Calculated properties

We ran r2SCAN+rVV10 on substitutional Bi on the B site (Bi_B) in freestanding monolayer h-BN (remark: depends on the cell's size; a lower bound, as the guest's own compounds aren't counted; not checked against measurements) and found that its formation energy of the neutral defect (B-rich, Bi from solid Bi) is 5.40 eV and its formation energy of the neutral defect (N-rich, Bi from solid Bi) is 2.71 eV.
When O on Te's site in free-standing monolayer 2H-MoTe2 is calculated with HSE06 (remark: not checked against measurements), the defect formation energy in the neutral charge state, with chemical potentials set by O2 gas and solid Te is -1.40 eV.